Relaxed structures from a DFT study of N on O's site near the interface of amorphous HfO2 on amorphous InGaZn4O7

They can include metastable forms and reference structures, such as a clean host or a free molecule. Learned potentials proposed many of the starting structures, and made any amorphous part.

A periodic cell (Ga11Hf40In11O157Zn44), relaxed in r2SCAN:
263
Lattice="11 0 0 0 11 0 0 0 26.5684" pbc="T T T"
O 4.299 8.626 0.036
O 4.979 2.628 0.137
O 10.963 7.074 0.512
O 2.921 6.432 0.585
O 6.67 8.862 0.822
In 1.233 2.551 0.865
O 9.706 9.372 0.898
Zn 7.26 7.02 1.098
O 1.804 9.939 1.14
Zn 0.03 10.764 1.068
O 1.208 4.516 1.386
O 6.038 5.426 1.38
Zn 2.818 8.341 1.386
In 7.963 10.351 1.549
O 5.159 10.908 1.518
Zn 5.768 1.742 1.74
Zn 3.252 0.115 1.798
O 10.653 1.487 2.033
Zn 4.294 5.984 1.959
Zn 10.152 7.829 2.181
O 2.45 1.811 2.404
O 7.609 1.213 2.594
O 8.459 7.034 2.628
Zn 5.484 9.105 2.61
O 8.733 3.975 2.67
Zn 6.783 4.322 2.739
Ga 9.121 2.228 2.901
O 4.089 7.754 2.863
Zn 1.343 5.23 3.105
O 5.408 2.932 3.324
O 7.253 9.587 3.366
O 3.341 5.321 3.554
O 0.108 6.616 3.614
Zn 0.785 1.719 3.714
In 3.404 3.132 3.841
O 3.704 0.017 3.894
O 10.3 9.269 4.047
In 9.005 5.648 4.067
O 1.322 3.552 4.19
O 4.907 10.212 4.289
Zn 6.735 0.162 4.393
O 9.854 1.867 4.602
O 7.059 4.887 4.62
Ga 3.481 6.934 4.616
Zn 8.36 8.723 4.616
O 2.237 8.43 4.726
Ga 0.435 8.018 4.781
Zn 10.139 10.962 5.135
Zn 6.349 3.248 5.187
Ga 2.778 10.132 5.204
O 1.252 0.337 5.274
O 8.233 7.151 5.636
O 8.302 10.503 5.72
O 6.455 1.437 5.843
O 3.264 2.285 5.814
Zn 0.93 4.674 5.753
O 9.979 4.985 5.832
O 4.853 7.064 5.851
O 2.29 5.972 6.093
Zn 6.53 6.112 6.056
Zn 9.639 3.087 6.178
Ga 1.681 1.7 6.503
O 0.02 7.839 6.569
Zn 4.819 1.898 6.77
O 5.325 4.131 6.796
O 0.528 3.041 6.917
O 3.525 9.896 6.892
Ga 7.989 0.775 7.021
Zn 3.73 5.207 7.239
O 10.187 0.367 7.336
In 9.357 6.547 7.311
Zn 4.591 8.21 7.372
O 8.306 2.578 7.46
Zn 10.37 9.451 7.516
Zn 1.541 7.176 7.727
O 7.479 5.645 7.932
O 1.902 1.06 8.322
In 6.702 3.654 8.407
Ga 2.615 10.304 8.433
O 3.333 6.944 8.51
O 5.15 2.038 8.647
Zn 0.74 4.015 8.633
O 10.915 5.789 8.626
O 1.169 9.211 8.643
O 7.458 0.144 8.66
O 5.976 8.348 8.744
O 2.678 4.223 8.826
O 9.319 8.347 8.756
Ga 10.924 1.089 8.86
Zn 3.328 2.471 9.254
Zn 5.692 0.442 9.559
O 10.92 2.668 9.725
In 6.715 6.497 9.701
O 3.913 10.435 9.747
In 7.754 9.361 9.839
O 5.318 4.95 10.057
O 10.125 0.092 10.208
In 3.311 5.693 10.288
Zn 4.766 8.711 10.277
Zn 8.198 1.389 10.397
Ga 10.406 5.993 10.408
In 10.942 9.112 10.385
O 7.36 3.17 10.471
O 8.567 6.106 10.8
O 0.666 7.223 10.938
O 6.934 0.045 11.101
O 3.827 2.129 11.121
O 6.584 7.962 11.228
Zn 5.53 3.4 11.336
O 3.834 7.397 11.533
O 9.118 8.989 11.524
Zn 10.81 2.577 11.643
Zn 8.537 4.3 11.626
O 10.58 4.583 11.647
In 3.344 0.099 11.777
O 1.545 9.972 11.892
O 2.474 4.896 12.149
Zn 2.088 8.083 12.069
O 4.864 9.728 12.234
Zn 9.444 10.757 12.23
O 9.129 1.674 12.282
Zn 2.567 2.943 12.322
Zn 8.222 7.441 12.438
Ga 5.186 7.997 12.782
O 1.035 1.869 12.981
Zn 0.664 5.499 13.026
Zn 6.385 10.799 12.958
O 5.212 3.943 13.204
O 8.265 4.129 13.567
O 6.449 6.936 13.596
O 3.944 0.766 13.666
O 1.43 7.241 13.666
Zn 3.602 4.99 13.787
O 9.476 6.716 13.835
Zn 0.989 10.927 13.763
O 6.629 1.6 13.88
Ga 8.341 2.296 13.884
O 10.196 10.024 13.893
Zn 6.54 5.022 14.04
Zn 10.708 8.145 14.249
O 2.994 3.126 14.336
O 7.154 9.566 14.304
O 0.016 4.349 14.617
O 4.468 8.322 14.625
Hf 4.889 2.238 14.723
O 2.138 9.79 14.938
Hf 1.165 2.739 15.017
Zn 4.082 10.3 14.971
O 9.342 1.507 15.209
Hf 9.306 5.279 15.295
Hf 2.513 7.734 15.384
Hf 8.744 10.298 15.406
O 3.102 5.792 15.462
Hf 6.554 7.816 15.585
O 0.959 0.924 15.669
O 7.309 5.872 15.692
O 5.122 3.834 16.043
O 0.608 7.823 16.082
O 4.794 0.794 16.192
O 8.246 3.739 16.217
O 8.461 8.326 16.16
O 7.587 0.424 16.622
O 10.281 9.935 16.635
O 1.908 3.341 16.808
Hf 1.307 10.301 16.907
O 5.366 6.587 17.006
O 5.819 9.13 16.989
O 9.799 5.98 17.111
O 2.899 8.783 17.147
Hf 8.784 2.063 17.232
Hf 3.422 4.687 17.189
Hf 6.649 4.683 17.389
Hf 10.151 7.963 17.497
Hf 5.883 0.077 17.755
O 1.995 0.69 18.12
O 10.288 3.474 18.062
Hf 4.461 7.941 18.189
O 10.186 0.976 18.316
O 7.276 2.843 18.337
O 2.987 6.268 18.375
Hf 0.943 2.288 18.539
O 4.923 4.27 18.526
O 0.447 9.286 18.641
O 7.696 5.824 18.765
O 8.793 8.635 18.929
O 4.717 9.882 19.009
O 7.481 0.263 19.1
O 2.338 3.808 19.217
Hf 9.605 5.089 19.178
O 0.211 6.704 19.227
O 5.126 1.487 19.277
Hf 9.342 10.588 19.609
O 5.604 7.38 19.819
Hf 4.2 3.216 20.107
Hf 1.797 5.654 20.119
Hf 7.662 7.595 20.246
Hf 7.219 1.986 20.393
O 8.673 3.605 20.391
Hf 1.107 8.838 20.439
O 0.664 1.957 20.522
Hf 4.389 10.967 20.629
O 10.967 4.616 20.728
O 2.692 7.539 20.71
O 2.421 10.336 20.695
O 8.995 1.109 20.885
O 8.987 6.346 20.946
O 5.888 3.426 21.144
O 10.857 10.337 21.062
O 3.373 1.682 21.244
O 3.544 4.948 21.235
O 8.336 9.464 21.287
O 6.18 0.499 21.518
Hf 10.056 2.726 21.563
Hf 4.69 7.299 21.681
O 4.784 9.374 21.854
Hf 1.618 0.768 21.968
O 10.966 7.942 22.034
O 6.739 7.84 22.121
O 1.38 5.854 22.323
Hf 10.183 5.873 22.513
Hf 6.697 9.891 22.632
O 7.793 2.503 22.688
O 5.657 5.83 22.736
O 1.64 3.06 22.883
Hf 9.95 9.84 22.905
O 10.81 1.109 22.98
Hf 6.478 4.015 23.043
Hf 2.864 4.504 23.128
O 1.476 9.724 23.081
O 10.265 3.922 23.203
O 3.591 7.425 23.378
Hf 1.558 7.669 23.431
O 8.216 5.418 23.471
O 8.281 10.839 23.552
O 4.552 3.424 23.722
O 8.852 8.204 23.762
O 2.401 0.907 23.91
Hf 7.097 7.039 24.132
O 5.66 0.687 24.436
O 10.947 6.678 24.448
Hf 0.448 2.427 24.532
O 6.111 8.898 24.453
Hf 7.708 1.428 24.659
O 2.459 5.655 24.748
O 10.694 9.703 24.844
Zn 9.055 4.107 24.915
O 7.086 3.491 25.025
Hf 4.017 1.891 25.068
O 9.479 2.091 25.128
Hf 1.789 10.377 25.166
O 5.607 6.104 25.329
O 2.038 8.325 25.285
Hf 3.896 7.126 25.435
O 2.288 2.958 25.596
O 10.899 4.097 25.724
Hf 9.835 8.05 25.663
O 8.18 6.935 25.913
O 3.603 0.069 25.954
O 0.72 0.901 26.079
Hf 5.561 10.157 26.078
O 7.354 0.304 26.34
Zn 5.849 4.348 26.298
Hf 1.074 5.636 26.299

A periodic cell (Ga22Hf80In22NO313Zn88, charge +5), relaxed in HSE06:
526
Lattice="11 11 0 -11 11 0 0 0 26.5684" pbc="T T T"
O 5.002 13.652 0.059
O -6.673 8.631 0.156
O 4.401 8.67 0.28
O -0.04 18.113 0.519
O 0.079 7.187 0.587
O 6.899 8.953 0.616
O 2.926 17.467 0.606
O 3.003 6.512 0.653
In 1.433 2.479 0.827
In 1.268 13.576 0.839
O -1.225 20.444 0.85
Zn 2.418 8.371 0.919
O -4.301 8.891 0.91
O -1.404 9.47 0.882
Zn -0.035 10.829 0.925
Zn -3.621 18.042 1.02
Zn 0.197 21.747 1.049
Zn -3.728 7.011 1.1
O -4.873 16.57 1.286
O 1.386 4.459 1.393
O -4.955 5.41 1.394
Zn -8.202 8.309 1.439
O 1.699 10.014 1.359
In 8.09 10.485 1.435
O 5.146 11.011 1.436
Zn 3.214 11.206 1.385
Zn -5.224 12.84 1.441
O 1.26 15.522 1.388
O -5.846 10.979 1.525
O -9.173 9.903 1.591
In -3.16 10.478 1.595
Zn 5.746 12.824 1.679
Zn 4.276 5.546 1.833
O -0.23 1.549 2.013
O -0.316 12.564 1.953
Zn 4.278 16.951 1.969
Zn 5.638 9.185 2.084
Zn -0.926 7.927 2.173
Zn -7.689 10.995 2.153
Zn -0.835 18.836 2.164
O -3.394 12.412 2.355
O 2.512 12.772 2.4
O -5.903 14.465 2.414
Zn -5.534 9.024 2.48
O -8.441 12.779 2.452
O 7.747 12.284 2.571
O -2.262 4.029 2.694
O -2.616 7.155 2.742
O -2.237 15.043 2.692
Zn -4.195 15.382 2.693
O -2.573 18.109 2.706
Zn -4.24 4.327 2.773
Ga -1.858 13.284 2.794
Ga -1.733 2.318 2.854
O -6.839 7.7 2.915
Zn 1.386 5.138 3.131
Zn 1.333 16.189 3.125
O 7.199 9.701 3.26
O 5.369 13.915 3.34
O 4.275 8.936 3.474
O 3.336 5.531 3.55
O -4.04 9.865 3.553
Zn 0.814 12.705 3.639
O 3.345 16.284 3.609
O 0.018 17.488 3.649
Zn 0.933 1.737 3.677
O 0.02 6.37 3.703
In -7.367 14.106 3.746
In 3.363 14.09 3.905
O -0.783 9.088 3.96
O -7.065 10.527 4.024
O -0.775 20.131 3.958
In -2.039 5.644 4.096
N 4.018 9.954 4.149
O 4.704 10.94 4.118
In -2.026 16.603 4.119
O 1.318 14.532 4.215
O 1.658 3.468 4.347
Zn 8.232 8.502 4.314
Zn 7.062 11.324 4.268
Zn -5.261 11.154 4.367
Zn -2.838 8.711 4.507
O -1.139 12.752 4.484
O -1.026 1.9 4.574
O -4.025 15.84 4.607
Ga 3.535 17.905 4.63
O 2.146 19.259 4.617
O -3.964 4.849 4.669
Ga 0.25 7.809 4.812
O 2.072 8.145 4.755
Zn 10.12 10.887 4.811
Ga 0.352 18.905 4.769
Zn -0.882 10.861 4.875
Ga 3.262 6.652 5.005
O -5.999 13.038 4.954
O -9.779 11.225 5.083
O 1.222 11.158 5.104
Ga -8.309 9.945 5.157
Zn 6.261 14.23 5.209
Ga 2.458 9.824 5.374
Zn -4.641 14.303 5.517
O -2.777 7.151 5.631
O -2.786 18.118 5.644
O 8.441 10.673 5.692
Zn 0.846 4.52 5.792
O 4.801 7.138 5.812
O -6.05 7.253 5.775
O 6.304 12.362 5.776
O 3.063 13.011 5.801
Zn 0.94 15.627 5.832
O -1.09 4.903 5.892
O -1.057 15.877 5.858
Zn -4.5 6.142 6.045
O -2.312 10.238 6.044
Zn -1.428 13.937 6.102
Zn -4.542 17.094 6.083
Zn -1.44 3.005 6.244
O 2.372 16.956 6.211
O 2.195 5.787 6.286
O -5.093 10.812 6.384
Ga 1.138 1.292 6.614
O -0.054 7.815 6.621
Ga 1.425 12.42 6.59
O 0.085 18.81 6.577
Zn -5.733 8.924 6.748
Zn -6.372 12.316 6.728
O -3.272 13.345 6.713
Zn 4.649 12.879 6.753
O 5.222 15.048 6.806
O -7.787 9.414 6.895
Ga -3.4 11.445 6.924
O 0.462 13.957 6.902
O -5.749 15.382 6.888
O 0.494 2.95 6.969
O 3.347 9.689 6.961
Ga 7.683 11.718 6.978
In -1.689 6.507 7.314
Zn -0.957 9.518 7.332
O -8.197 12.058 7.349
In -1.606 17.501 7.312
O -0.171 11.345 7.356
O 8.168 13.456 7.442
Zn 3.688 16.144 7.418
Zn 3.572 5.051 7.534
Zn 4.453 8.014 7.475
Zn 2.02 18.587 7.495
O -0.117 0.32 7.584
Zn -0.457 20.396 7.601
O -3.548 5.547 7.92
Zn 1.395 7.173 7.925
O -3.48 16.539 7.956
O -4.752 8.327 8.357
O 7.258 10.784 8.45
In 6.622 14.595 8.414
In -4.501 14.678 8.446
Ga -8.379 10.446 8.457
O 2.073 12.006 8.455
O -5.843 13.012 8.491
O 3.189 6.77 8.624
Ga 2.621 10.201 8.575
O 5.165 12.969 8.602
Zn 0.682 14.921 8.633
Zn 0.618 3.887 8.736
O -0.176 5.728 8.683
O 5.85 8.129 8.714
O -1.753 8.359 8.724
O -3.329 11.24 8.743
O -0.344 16.536 8.687
O 1.292 20.15 8.74
O 1.249 9.049 8.806
O 3.437 17.919 8.808
O -1.609 19.316 8.753
O 2.635 15.167 8.887
O 2.555 4.089 9.009
Ga 0.109 11.956 9.04
Zn -7.76 13.292 9.232
Ga 0.1 0.947 9.344
Zn 3.341 13.414 9.279
Zn -6.423 8.35 9.489
Zn 5.737 11.363 9.508
In -4.332 6.439 9.63
O -6.902 10.242 9.618
Zn -5.348 11.54 9.596
In -4.223 17.489 9.677
O -0.38 2.623 9.815
In -3.439 9.34 9.792
O 3.997 10.357 9.783
O -9.095 11.76 9.756
O -0.021 13.559 9.798
In 7.958 9.398 9.905
O 5.269 15.89 9.98
O -5.674 15.952 10.058
In -0.279 8.955 10.234
Zn 4.931 8.668 10.35
O 9.927 10.906 10.254
O -0.738 10.96 10.304
In 3.323 5.608 10.419
Ga -0.692 5.969 10.447
Zn -2.882 12.356 10.444
O -3.684 14.144 10.393
In 3.205 16.591 10.422
Ga -0.643 16.891 10.44
In 0.056 19.953 10.449
O 7.331 14.21 10.471
Zn 8.265 12.514 10.612
O -2.545 6.155 10.808
O -2.471 17.055 10.844
O -4.955 7.994 10.864
O 0.724 18.033 10.939
O 0.492 7.234 11.036
O 7.026 11.082 11.039
O 6.746 8.032 11.102
O -4.203 10.997 11.068
O -6.987 13.078 11.052
O 3.878 13.074 11.126
Zn 5.508 14.405 11.348
Zn -5.472 14.375 11.371
O -2.12 8.97 11.452
O 3.832 7.383 11.579
In -7.694 11.007 11.566
Zn -2.533 15.265 11.639
O -1.729 19.864 11.597
Zn -2.546 4.355 11.676
O -0.509 4.619 11.684
Zn -0.207 13.558 11.721
O -0.52 15.506 11.692
Zn -0.183 2.683 11.764
In 3.457 11.04 11.801
O -9.426 9.795 11.895
Zn 2.036 8.123 12.041
O 1.676 10.018 11.957
O 2.433 4.779 12.142
O 2.306 15.685 12.099
O 3.739 17.922 12.058
O 4.991 9.698 12.222
Zn -1.51 10.701 12.185
O -1.943 12.624 12.226
Zn 2.094 18.946 12.209
Zn 9.53 10.686 12.276
Zn 2.75 2.752 12.411
O 9.177 12.649 12.373
Zn 2.629 13.8 12.404
Zn -2.688 7.454 12.541
Zn -2.791 18.41 12.46
Ga -5.834 7.963 12.618
O -6.313 9.744 12.575
Ga 5.066 8.008 12.906
Zn -4.654 10.787 12.945
O 1.05 1.876 12.967
Zn 6.457 10.825 12.951
O 1.028 12.843 13.023
Zn 0.591 5.545 13.088
Zn 0.558 16.448 13.064
O -5.859 14.984 13.188
O 5.184 15.025 13.161
O -4.425 7.034 13.404
O -7.281 11.934 13.478
O -2.765 4.156 13.581
O 6.413 6.972 13.562
O 4.014 11.761 13.648
O -2.821 15.096 13.553
Zn 3.543 16.14 13.609
O 1.49 7.254 13.667
Zn 3.508 4.992 13.799
O -1.403 6.695 13.826
O -0.791 9.999 13.823
Zn -9.932 10.906 13.765
Zn 1.017 10.922 13.768
O -4.466 12.609 13.778
O 6.652 12.649 13.834
Ga -2.741 13.272 13.843
O 1.345 18.143 13.769
Ga 8.36 13.337 13.941
O -1.54 17.686 13.876
O -0.758 21.035 13.942
Zn -4.48 5.102 13.998
Zn -4.512 16.03 14.062
Zn -0.233 8.166 14.291
O -3.826 9.589 14.264
O 7.211 9.593 14.288
Zn -0.316 19.127 14.314
O 2.93 3.177 14.426
O 3.031 14.128 14.356
O -0.038 4.345 14.624
Zn -6.913 10.255 14.629
O -0.037 15.302 14.646
O -6.472 8.192 14.69
O 4.436 8.366 14.666
Hf -6.194 13.21 14.694
Hf 4.915 13.289 14.719
O -8.799 9.718 14.879
Hf 1.09 2.706 15.011
O 2.12 9.816 15.009
Zn 4.05 10.357 15.042
Hf 1.194 13.763 15.034
O -1.726 12.489 15.142
O -1.581 1.601 15.244
Hf -1.695 5.322 15.36
Hf -2.254 10.326 15.354
Hf 8.774 10.344 15.421
Hf -1.706 16.276 15.351
O 3.108 16.764 15.401
Hf 2.553 18.72 15.416
O 3.101 5.819 15.477
Hf 2.489 7.751 15.451
Hf -4.49 7.856 15.529
O -3.707 5.929 15.624
Hf 6.583 7.854 15.585
O -9.972 11.862 15.61
O 0.93 11.973 15.701
O -3.698 16.889 15.674
O -6.209 11.684 16.031
O -5.9 14.807 16.011
O 5.174 14.855 16.019
O 0.592 7.782 16.1
O -2.525 8.347 16.103
O 0.638 18.933 16.145
O -2.759 3.802 16.24
O 4.793 11.852 16.185
O -2.779 14.748 16.212
O -2.516 19.365 16.157
O -0.701 9.951 16.547
O -3.431 11.428 16.57
O 7.583 11.508 16.564
O -0.726 20.998 16.662
O 1.811 3.341 16.807
O 1.909 14.385 16.822
O 5.82 9.176 16.948
Hf -9.662 10.287 16.895
O -5.633 6.559 17.015
O 5.403 6.639 16.994
O -5.123 9.097 17.007
Hf 1.294 10.371 16.953
Hf 3.454 15.703 17.121
O -1.173 17.025 17.149
Hf 3.373 4.649 17.16
O -1.202 6.035 17.177
O -8.088 8.774 17.173
O 2.873 8.813 17.203
Hf -2.237 13.058 17.202
Hf 8.773 13.117 17.259
Hf -4.365 4.738 17.398
Hf -4.386 15.691 17.373
Hf -0.914 8.048 17.46
Hf -0.846 19.026 17.51
Hf -5.13 11.065 17.681
Hf 5.902 11.12 17.731
O -0.737 14.493 18.039
O -0.735 3.529 18.097
O -9.036 11.72 18.089
O 2.004 11.76 18.136
Hf -6.517 7.937 18.192
Hf 4.475 7.964 18.178
O -0.82 1.046 18.317
O 2.988 6.257 18.323
O -0.817 11.996 18.273
O -3.736 13.844 18.304
O 7.267 13.888 18.347
O 2.993 17.256 18.325
Hf 0.923 2.319 18.529
Hf 0.933 13.348 18.531
O -6.109 15.262 18.483
O 4.913 15.261 18.501
O 0.325 9.403 18.643
O -3.328 16.812 18.747
O 0.374 20.399 18.657
O -3.316 5.84 18.787
O -2.245 8.663 18.923
O -2.23 19.677 18.924
O -6.265 9.885 18.963
O 4.769 9.9 18.981
O -3.503 11.269 19.028
O 7.523 11.309 19.039
O 2.341 3.825 19.195
Hf -1.441 5.118 19.22
O -5.892 12.49 19.216
O 2.327 14.814 19.248
Hf -1.449 16.079 19.175
O 5.144 12.501 19.267
O 0.317 17.876 19.321
O 0.319 6.88 19.367
Hf -1.632 10.6 19.578
Hf 9.38 10.617 19.572
O -5.361 7.434 19.842
O 5.62 7.417 19.81
Hf 1.858 5.692 20.096
Hf -6.807 14.221 20.084
Hf 4.195 14.236 20.091
Hf 1.855 16.689 20.081
Hf -3.341 18.645 20.241
Hf -3.332 7.679 20.305
Hf -3.795 12.962 20.312
O -2.344 3.638 20.401
Hf 1.065 8.764 20.384
Hf 7.211 12.993 20.355
O -2.346 14.611 20.359
Hf 1.079 19.77 20.393
O 0.645 2.014 20.53
O 0.623 12.989 20.52
O 2.751 7.571 20.64
O -8.6 10.313 20.566
O 2.406 10.303 20.599
Hf -6.64 10.966 20.557
Hf 4.367 10.972 20.581
O 2.754 18.573 20.641
O -0.055 15.668 20.708
O -0.038 4.689 20.752
O -2.014 12.106 20.848
O 8.993 12.118 20.87
O -1.996 17.39 20.884
O -2.002 6.401 20.96
O -0.122 10.324 21.065
O -5.093 14.418 21.079
O 5.887 14.411 21.149
O -0.127 21.34 21.057
O 3.581 5.004 21.188
O -7.666 12.667 21.174
O 3.336 12.673 21.176
O 3.594 16.014 21.192
O -2.631 9.494 21.308
O 8.33 9.501 21.288
O -4.839 11.506 21.437
O 6.175 11.5 21.474
Hf -0.977 2.735 21.573
Hf -1.001 13.717 21.564
Hf -6.301 7.375 21.679
Hf 4.684 7.353 21.654
Hf -9.416 11.709 21.828
Hf 1.598 11.729 21.845
O -6.283 9.435 21.885
O 4.753 9.412 21.858
O 6.726 7.901 22.117
O -0.029 7.977 22.107
O -0.068 18.982 22.073
O -4.283 7.968 22.178
O 1.427 5.956 22.348
O 1.4 16.935 22.288
Hf -0.767 16.876 22.414
Hf -0.752 5.883 22.468
Hf 6.645 9.946 22.639
O -5.265 5.884 22.708
O 5.672 5.857 22.697
Hf -4.426 10.028 22.729
O -3.153 13.507 22.65
O 7.85 13.534 22.679
Hf -1.124 20.868 22.845
O -0.152 1.159 22.949
Hf -1.123 9.847 22.853
Hf -4.452 15.047 22.935
O 1.769 3.297 22.996
O -9.373 9.717 22.985
O 1.61 9.737 23.035
O -0.139 12.141 22.959
O 1.738 14.249 22.955
Hf 6.53 15.067 22.994
Hf 3.011 4.702 23.148
Hf 2.955 15.681 23.118
O -0.68 3.936 23.201
O -0.709 14.937 23.184
O -2.748 16.48 23.349
O 3.58 7.364 23.373
O 3.567 18.31 23.357
Hf 1.536 18.704 23.445
O -2.724 5.46 23.469
Hf 1.552 7.716 23.493
O -2.725 10.861 23.57
O 8.248 10.869 23.559
O -6.363 14.454 23.617
O 4.605 14.506 23.716
O -2.158 8.245 23.833
O -8.646 11.997 23.767
O 2.435 11.999 23.798
O -2.232 19.305 23.802
Hf -3.892 7.061 24.119
Hf -3.878 18.032 24.069
O -5.29 11.559 24.228
O 5.67 11.666 24.367
Hf 0.551 2.487 24.471
O 0.009 6.718 24.542
O 5.93 8.845 24.464
O -4.988 8.853 24.518
Hf 0.507 13.507 24.466
O -0.048 17.71 24.454
Hf 7.773 12.522 24.615
Hf -3.261 12.484 24.652
O -0.23 20.654 24.713
O -0.218 9.655 24.779
Hf -6.955 12.87 24.831
O 2.464 16.703 24.809
Zn -1.875 4.146 24.893
O 2.554 5.741 24.873
O -3.816 14.579 24.931
Zn -1.889 15.152 24.881
Hf -9.177 10.426 24.966
Hf 1.777 10.484 24.973
Hf 4.021 12.964 24.965
O 7.122 14.538 24.982
O -1.459 2.129 25.103
O -1.486 13.102 25.084
O -5.392 6.137 25.329
O 5.628 6.132 25.279
O 2.206 8.473 25.33
O 2.125 19.414 25.265
Hf 4.026 7.249 25.448
Hf -7.088 7.191 25.454
O 2.392 2.898 25.595
O 2.336 13.937 25.627
Hf -1.157 19.073 25.619
O -0.01 4.122 25.735
Hf -1.166 8.083 25.677
O -0.06 15.11 25.727
O -7.364 11.021 25.751
O -2.751 17.857 25.849
O -2.791 6.934 25.946
O 3.587 11.089 25.892
Hf 5.604 10.247 25.972
O 0.753 11.933 26.01
O 0.808 0.861 26.052
Hf -5.474 10.169 26.062
Zn -5.066 15.386 26.216
Zn 5.863 15.385 26.246
Hf 1.116 5.643 26.331
O -3.728 11.338 26.302
O 7.317 11.439 26.322
O -5.871 13.593 26.337
Hf 1.077 16.662 26.317
